When a (112̄0) slab of ScGaN₂ [P3m1] (5.1 Å thick layer) is calculated with DFT (LDA), the ionization energy is 4.72 eV. When SiGe₃O₈ [C2] is calculated with DFT-PBEsol, the unit-cell edge length a is 7.067 angstrom, the b lattice parameter is 7.058 angstrom and the c lattice constant is 7.091 angstrom.